DFT results

| compound | space group | functional | result |
|---|---|---|---|
| (C2H6)(CH4)(HCl)2(PBrF2) | P1 | hybrid DFT (HSE06) | calculated energy band gap 6.2 eV |
| AcTa2O6 | P4/mmm | r²SCAN, from the optical spectrum | ω_p,intra 3.11 eV |